{"compound": "Zr₂VCo₃", "space_group": "P6₃/mmc", "system": "(10-10) facet, film 13.0 angstroms in thickness", "method": "HSEsol", "computed bandgap [eV]": 0.00}
{"compound": "BaSr2Au3In9", "space_group": "Fmm2", "method": "DFT-PBEsol", "volume per atom [Å^3/atom]": 26.2}
{"compound": "Ca₄MgAg₅", "space_group": "P4/mmm", "system": "Mg-site In, substituted fraction x = 1/4", "method": "DFT-PBEsol", "substitution energy [eV]": 0.07}
{"compound": "Sr₂Ag₃ZnAl₄", "space_group": "C222", "system": "Ag-site Li (4-fold site), substituted fraction x = 1/9", "method": "PET-OMat-S (machine-learned potential)", "substitution energy [eV]": 0.33}
{"compound": "Co3CuAl4", "space_group": "P2/m", "system": "(110) surface, 9.2 Å film", "method": "DFT-r2SCAN", "average nearest-neighbor distance [Å]": 2.385, "extent of the slab's atomic coordinates along the surface normal [Å]": 8.441, "minimum interatomic distance [Å]": 2.272}
{"compound": "CaRuAsF", "space_group": "P4/nmm", "system": "(101) facet, film 10.8 angstroms in thickness", "method": "AM05", "remark": "doubtful: it includes the strain energy of another functional's geometry", "γ_surf [J m⁻²]": 1.18}
{"compound": "TiMoN", "space_group": "I4₁md", "method": "DFT-r2SCAN", "a-axis lattice constant [Å]": 4.233, "cell parameter along the c axis [Å]": 8.043, "mass density [g/cc]": 7.273, "average nearest-neighbor distance [Å]": 2.068, "minimum interatomic distance [Å]": 2.059}
{"compound": "Rb2ReFCl5", "space_group": "I4mm", "system": "Se substituting for Cl (site 1 of 2), 1 in 20", "method": "DFT-HSE06", "computed maximum bandgap in the neighbourhood of the Fermi energy [eV]": 1.781, "computed HOMO-LUMO gap [eV]": 1.781, "net spin magnetic moment per cell [Bohr magnetons]": 9, "largest atomic spin magnetic moment [Bohr magnetons]": 1.652}